Calculated properties

r2SCAN+rVV10 run on bare Ru(0001), RuO4 adsorbed on a full inhibitor layer of pyridine (bound by pyridine → pyridine*; 2.5 per nm²), less one molecule per cell,, 1.57 nm² cell finished: shortest distance from the molecule's O to the surface's Ru = 1.95 Å, elevation of the precursor's Ru above the highest non-hydrogen atom of the undisturbed layer = 0.5 Å, total Bader charge of the adsorbed molecule = -1.47 e